{"formula": "monoclinic ZrO2", "sg": "P21/c", "case": "C on O's site next to Hf on Zr's site, charge -1, spin 1/2, on the O site with 4 Zr at a mean 2.21 Å, about C1 symmetry, nucleus: O with 4 Zr at 2.14 to 2.28 Å, 2.69 Å from the atom with the most spin", "xc": "r2SCAN on HSE06 geometries", "remark": "this charge is never the stable one; in a test radical the isotropic part was over 25% off the all-electron value", "¹⁷O A_iso [MHz]": -6.61, "A_dip(¹⁷O) (A∥ = A_iso + 2A_dip) [MHz]": -4.37}
{"formula": "α-Al2O3", "sg": "R-3c", "case": "Y on Al's site next to Zn on Al's site, charge +1, spin 1, about C1 symmetry, nucleus: O with 3 Al at 1.89 to 1.96 Å, 2.79 Å from the atom with the most spin", "xc": "HSE06 hybrid DFT", "¹⁷O A_iso [MHz]": -26.8, "A_dip(¹⁷O) (A∥ = A_iso + 2A_dip) [MHz]": -54.0, "nuclear quadrupole coupling constant of ¹⁷O [MHz]": -10.7, "η": 0.21, "site spin magnetisation (Voronoi-cell integration) [electrons]": 0.674, "s-projected spin magnetization within the atom's PAW sphere [electrons]": 0.012}
{"formula": "HZO", "sg": "Pc", "case": "H_i-La_Zr complex, polar orthorhombic phase, Hf and Zr in alternate (001) planes, charge -1, spin 1/2, about C1 symmetry, nucleus: O with 2 Zr at 2.02 to 2.24 Å, 1 Hf at 2.09 Å and 1 H at 2.12 Å, 2.24 Å from the atom with the most spin", "xc": "HSE06 hybrid DFT", "remark": "this charge is never the stable one", "¹⁷O A_iso [MHz]": -6.83, "A_dip(¹⁷O) (A∥ = A_iso + 2A_dip) [MHz]": -2.70, "nuclear quadrupole coupling constant of ¹⁷O [MHz]": 1.94, "η": 0.46, "site spin magnetisation (Voronoi-cell integration) [electrons]": 0.049, "s-projected spin magnetization within the atom's PAW sphere [electrons]": 0.001}
{"formula": "monoclinic HfO2", "sg": "P21/c", "case": "Ti on Hf's site next to interstitial Li, charge -1, spin 1, about C1 symmetry, nucleus: O with 3 Hf at 2.09 to 2.18 Å and 1 Ti at 2.19 Å, 2.19 Å from the atom with the most spin", "xc": "DD-PBE0 on HSE06 geometries", "¹⁷O A_iso [MHz]": 2.29, "A_dip(¹⁷O) (A∥ = A_iso + 2A_dip) [MHz]": 0.77, "site spin magnetisation (Voronoi-cell integration) [electrons]": 0.036}
{"formula": "α-quartz silica", "case": "K_i-Al_Si complex, charge +1, spin 1/2, about C1 symmetry, nucleus: O with 2 Si at 1.61 to 1.63 Å, 4.84 Å from the atom with the most spin", "xc": "PBEsol on HSE06 geometries", "remark": "HSE06, which gave the structure, may spread the hole too far", "¹⁷O A_iso [MHz]": -7.54, "A_dip(¹⁷O) (A∥ = A_iso + 2A_dip) [MHz]": -4.76, "nuclear quadrupole coupling constant of ¹⁷O [MHz]": -4.99, "site spin magnetisation (Voronoi-cell integration) [electrons]": 0.029}
{"formula": "magnesium oxide", "sg": "Fm-3m", "case": "V_Mg-Na_Mg complex, charge 0, spin 3/2, about Cs symmetry, nucleus: O with 4 Mg at 2.02 to 2.17 Å and 1 Na at 2.25 Å, with the most spin, mean of 2 alike", "xc": "PBEsol on HSE06 geometries", "¹⁷O A_iso [MHz]": -7.47, "A_dip(¹⁷O) (A∥ = A_iso + 2A_dip) [MHz]": -22.8, "nuclear quadrupole coupling constant of ¹⁷O [MHz]": -8.36, "site spin magnetisation (Voronoi-cell integration) [electrons]": 0.554}
{"formula": "rutile tin dioxide", "sg": "P4_2/mnm", "case": "In_Sn-In_Sn complex, charge +1, spin 3/2, about C1 symmetry, nucleus: O with 2 Sn at 2.16 to 2.17 Å and 1 In at 2.29 Å, 2.93 Å from the atom with the most spin", "xc": "PBEsol on HSE06 geometries", "remark": "a lower, rearranged state exists; a state with opposed spins is lower; the ground state is unsure; not a gapped ground state in this method", "¹⁷O A_iso [MHz]": -6.04, "A_dip(¹⁷O) (A∥ = A_iso + 2A_dip) [MHz]": -22.7, "nuclear quadrupole coupling constant of ¹⁷O [MHz]": -3.59, "site spin magnetisation (Voronoi-cell integration) [electrons]": 0.493}
{"formula": "bixbyite indium oxide", "case": "Pd_In, charge 0, spin 1/2, on the In site with 6 O at a mean 2.18 Å, about Ci symmetry, nucleus: O with 3 In at 2.11 to 2.18 Å and 1 Pd at 2.27 Å, 2.27 Å from the atom with the most spin, mean of 2 alike", "xc": "r2SCAN on HSE06 geometries", "remark": "in a test radical the isotropic part was over 25% off the all-electron value", "¹⁷O A_iso [MHz]": -81.4, "A_dip(¹⁷O) (A∥ = A_iso + 2A_dip) [MHz]": -22.1}
{"formula": "cubic yttrium oxide", "case": "N_O-Al_Y complex, charge +2, spin 1/2, on the Y site with 6 O at a mean 2.28 Å, about C1 symmetry, nucleus: O with 4 Y at 2.24 to 2.34 Å, 3.07 Å from the atom with the most spin", "xc": "r2SCAN on HSE06 geometries", "remark": "in a test radical the isotropic part was over 25% off the all-electron value", "¹⁷O A_iso [MHz]": -3.28, "A_dip(¹⁷O) (A∥ = A_iso + 2A_dip) [MHz]": -2.05}
{"formula": "β-Ga2O3", "sg": "C2/m", "case": "Pt on Ga's site, charge 0, spin 1/2, on the Ga site with 6 O at a mean 2.00 Å, about C1 symmetry, nucleus: O with 3 Ga at 1.84 to 2.01 Å and 1 Pt at 2.29 Å, 2.29 Å from the atom with the most spin", "xc": "HSE06 hybrid DFT", "¹⁷O A_iso [MHz]": -97.5, "A_dip(¹⁷O) (A∥ = A_iso + 2A_dip) [MHz]": -21.6, "nuclear quadrupole coupling constant of ¹⁷O [MHz]": -2.52, "η": 0.58, "site spin magnetisation (Voronoi-cell integration) [electrons]": 0.133, "s-projected spin magnetization within the atom's PAW sphere [electrons]": 0.011}